DFT results

G0W0+BSE run on ScBiO3 [R-3] finished: real part of the complex refractive index at 589 nm with excitonic effects = 2.579
rMS-RPBEl run on Au₂S [Pn3̄m], at 4 GPa finished: calculated smallest direct gap = 2.018 eV
AM05 run on BaCaS₈W₂ [I4̄] (remark: doubtful: it includes the strain energy of another functional's geometry) finished: ΔHf = -0.83 eV/atom
vdW-DF-cx run on InPtSi [F4̄3m] finished: V/N = 19.4 Å³ per atom
PBEsol run on CMo₂ [Pnnm], on the lattice of Nb2C finished: room-temperature resistivity = 34.0 μΩ cm [expt.: unstrained CMo2 (phase not stated): resistivity 57 μΩ cm]
PET-OMat-S (machine-learned potential) run on BeOsPb [I4mm] (remark: without LO-TO splitting) finished: highest optical phonon frequency at Γ = 449 1/cm
GFN1-xTB (tight binding) run on Ge₅SiSn₂ [P3m1], +3% uniaxial strain along [0001], other dimensions held finished: strain energy per atom = 8.485 meV per atom, longitudinal stress in uniaxial tension (+) or compression (−) = 3.329 GPa
vdW-DF2 run on LaZnSi [I-4m2] finished: V/N = 24.2 Å³ per atom
SCAN+rVV10 run on Br₅ClPtTl₂ [I4mm] finished: V/N = 28.6 Å³ per atom
r2SCAN run on SrNiLiGa [R3m] finished: mean density of states in a window of roughly ±0.2 eV centred on EF = 0.636 states/eV per atom, mean magnitude of the group velocity on the Fermi surface = 4.311 10⁵ m/s
BLYP run on Al₅As₃P₂ [I4̄m2], +2% biaxial strain in the (110) plane finished: direction-averaged optical dielectric constant = 8.619, long-wavelength refractive index n∞ averaged over polarisation directions = 2.936
SevenNet-0 (machine-learned potential) run on CaSr₃Zn₂ [P4mm] finished: V/N = 36.6 Å³ per atom
AM05 run on In₆Zr [Fm3̄m] finished: V/N = 24.7 Å³ per atom
SCAN+rVV10 run on Cs₂GeHgSe₄ [I4̄2m] finished: ΔHf = -0.80 eV/atom
BLYP run on Nb5Fe [P4/mmm] finished: mean density of states in a window of roughly ±0.4 eV centred on EF = 1.048 states/eV per atom, spin polarisation near the Fermi level = 6.61 %, maximum local spin moment = 1.125 Bohr magnetons
r2SCAN run on AlAs₄BGaIn [Pm] finished: ΔHf = -0.20 eV/atom